Computed values

anatase TiO₂ supercell of 8 formula units with 2 In and 1 Mo substituting for Ti, most stable arrangement identified, cell fully relaxed at 0 GPa by HSE06 on r²SCAN+rVV10 geometries (remark: the same calculation in r2SCAN+rVV10 missed its lab check; these methods wrongly put other TiO2 phases below rutile) -> energy relative to the rutile phase -4.1 meV per formula unit
gas-phase reaction Al(C2H5)3 → Al(C2H5) + CH3CH2CH2CH3 by ωB97M(2)//PBE0-D3(BJ) (remark: not checked against measurements) -> reaction enthalpy at 298 K 114.4 kJ/mol
fragmentation of surface-bound (CH₃)₃CNH₂ into surface-bound CH₃C(CH₃)CH₃ and NH₂ on the (001) face of beta-Mo₂N terminated by molybdenum and nitrogen by optB88-vdW//rev-vdW-DF2 (remark: the same calculation in rev-vdW-DF2 missed its lab check) -> activation barrier from the adsorbed reactant 1.30 eV, energy of the transition state relative to the gas-phase reactant -0.38 eV
the gas-phase reaction Ga(NMe2)3 → Ga(NMe2)2 + NMe2 by CCSD(T)//PBE0-D3(BJ) (remark: not checked against measurements) -> bond dissociation enthalpy at 298 K 320.3 kJ/mol
TiO₂ (brookite, 8 f.u.) with Ga-for-Ti substitution (×2) and O vacancy (×1), most stable arrangement identified, cell fully relaxed at 0 GPa by DFT (LDA) (remark: the same calculation in r2SCAN+rVV10 missed its lab check; these methods wrongly put other TiO2 phases below rutile; the brookite cell's phonons weren't tested) -> energy relative to the rutile phase -26.0 meV per formula unit
polar orthorhombic (Pca21) Hf0.5Zr0.5O2 with Ca on 3.12% of the cation sites and compensating vacancies on 1.56% of the O sites, clamped to the polar phase's (111) plane at +1% biaxial strain, in its own lowest orientation, one quasi-random Zr16Hf15CaO63 cell by DFT (LDA) (remark: not checked against measurements) -> energy relative to the polar Pca21 film 0.0 meV per formula unit
amorphous InGaZnO_x (In/Ga/Zn molar ratio 1/2/1), O atom (bonded to 1 In and 2 Ga; 2.75 Å from the defect) at an O vacancy holding two H (charge 0; as two H on metals; the missing O was bonded to 1 In, 2 Ga and 1 Zn; nearest metals Ga at 1.8 Å, Ga at 2.1 Å, In at 2.1 Å, Zn at 2.6 Å and Zn at 3.6 Å) by DFT (r2SCAN) (remark: such values missed their lab check; a learned potential made the glass) -> quadrupole coupling C_Q of ¹⁷O 6.22 MHz, field-gradient asymmetry η 0.22
an isolated pair of neutral Xe and Ir atoms, lowest electronic state found, head-on collision, by centre-of-mass energy by scalar-relativistic PBE0 (remark: not checked against measurements) -> distance of closest approach (at 300 eV) 1.025 Å, distance of closest approach (at 1000 eV) 0.768 Å, distance of closest approach (at 3000 eV) 0.565 Å
bare amorphous HfO2, recoil ejection of O from the surface, O recoil perpendicular to and away from the surface, outermost site, 2 O–Hf surface bonds, cell area 1.19 nm², 0 K by r²SCAN molecular dynamics (remark: not checked against measurements; a learned potential made the glass) -> outward kinetic energy left to the O once it has escaped (estimated after a recoil of 10.46 eV) 0.33 eV, outward kinetic energy left to the O once it has escaped (estimated after a recoil of 13.7 eV) 3.75 eV
CuAl₂ (I4/mcm), Al-rich by 0.2 at.% by r²SCAN + transition-state theory with r²SCAN vibrations (remark: this method missed its lab check on diffusion in compounds; a lower path may exist) -> Arrhenius activation energy at 300 °C of the net-transport (not tracer) diffusivity of Cu (along c) 1.26 eV, log10 of the net-transport (not tracer) diffusivity of Cu in cm²/s at 100 °C (along c) -19.4, log10 of the net-transport (not tracer) diffusivity of Cu in cm²/s at 300 °C (along c) -13.5, log10 of the net-transport (not tracer) diffusivity of Cu in cm²/s at 400 °C (along c) -11.9, prefactor of the net-transport (not tracer) diffusivity of Cu (along c) 0.004 cm²/s, activation volume of the net-transport (not tracer) diffusivity of Cu (along c) 0.34 atomic volumes
aqueous HF + Ti(OH)₃(OSi(OH)₃) reaction that gives SiF(OH)₃ + Ti(OH)₄, pure water as a continuum only, non-dissociated solutes at 1 mol/L by ωB97M-V/C-PCM//B3LYP-D4 (remark: checked against only a few measurements) -> Gibbs energy of reaction at 25 °C -29.3 kJ/mol
Ru(C2H4)Cp(CO)2 adsorbed on Ru(10-11) by rev-vdW-DF2 (remark: a ligand is bound by another atom than usual; some starts fell apart, so it may be short-lived) -> longest C-O bond length within the adsorbate 1.25 Å
an isolated pair of neutral Hf atoms, lowest electronic state found, head-on collision, by centre-of-mass energy by scalar-relativistic LDA (remark: not checked against measurements; lacks spin-orbit coupling, which matters here) -> distance of closest approach (at 1 eV) 1.818 Å, distance of closest approach (at 3 eV) 1.749 Å, distance of closest approach (at 10 eV) 1.607 Å, distance of closest approach (at 30 eV) 1.424 Å, distance of closest approach (at 100 eV) 1.183 Å
Si₄O₅N₂ on (001)-oriented Si, O atom (bonded to 3 Si at 1.76 to 1.79 Å; 2.5 Å from the defect's centre; 2.3 Å into the Si from the interface) at interstitial H (charge +1; 0.9 Å into the Si from the interface) in a stack by r²SCAN ΔSCF on HSE06 geometries (remark: atoms' shifts narrowly missed their lab check; one small model of the interface) -> core-level O 1s binding-energy shift (relative to the same atom without the defect) 2.14 eV
wurtzite-type GaN with yttrium substituted on 50% of the cation sites, no applied stress, one SQS realization with cell contents Ga₂₄Y₂₄N₄₈ by DFT (LDA) (remark: the same calculation in r2SCAN+rVV10 missed its lab check) -> optical permittivity perpendicular to c 6.63, optical permittivity along c 6.74
amorphous InGaZnO_x (In/Ga/Zn molar ratio 5/1/6), Ga atom (neighbours O at 1.85, 1.94, 2.05 and 2.10 Å; H at 1.59 Å; nearest metal Zn at 3.14 Å; 1.59 Å from the defect) at interstitial H (charge -1; as H on metal; nearest metals Ga at 1.6 Å, Ga at 2.4 Å, Zn at 2.4 Å, Zn at 2.9 Å and In at 3.2 Å) by HSE06 on r²SCAN geometries (remark: such values missed their lab check; a learned potential made the glass; usually not the lowest form at this charge) -> quadrupole coupling C_Q of ⁷¹Ga -31.9 MHz, field-gradient asymmetry η 0.11